DFT results

hybrid DFT (HSE06) gives TaLi3SSe3 [R3m] (remark: doubtful) an effective mass of electrons of 1.24 m_e.